Q: What does PBEsol give for the ordered Mg$_{0.5}$Cd$_{0.5}$Se (11$\bar{2}$0) surface in #156 (slab thickness = 6.4 Å)?
A: The mean nearest-neighbour distance is 2.548 Å, the distance between the top and bottom atomic planes of the slab is 4.678 Å and the minimum distance between any two atoms is 2.491 Å.

Task: estimate the PBEsol result for the AgAl$_3$ (001) surface in #12 (slab thickness = 9.6 Å).
Answer: mean nearest-neighbour distance 2.719 Å, distance between the top and bottom atomic planes of the slab 8.376 Å and minimum distance between any two atoms 2.662 Å

Task: estimate the PBEsol result for the ordered Hf$_{0.5}$Ti$_{0.5}$N (010) surface in #12 (slab thickness = 13.9 Å).
Answer: mean nearest-neighbour distance 2.101 Å, distance between the top and bottom atomic planes of the slab 12.27 Å and minimum distance between any two atoms 1.998 Å

Q: What does PBE+D3(BJ) give for a free-standing 2D crystal of ordered In$_{0.5}$Ga$_{0.5}$Se$_{0.5}$Te$_{0.5}$ in #156 (1L)?
A: The mean nearest-neighbour distance is 2.648 Å, the height difference Δz between the highest and lowest atoms is 5.204 Å and the length of lattice vector a is 4.053 Å.